Calculated properties

| Compound | Symmetry | Method | Remark | ΔH_mix relative to Sn3GeO8 (P2/m) and Zr3GeO8 (P2/m) [meV atom⁻¹] |
|---|---|---|---|---|
| ZrSn2GeO8 | Pm | WC | doubtful: it includes the strain energy of another functional's geometry | 3.633 |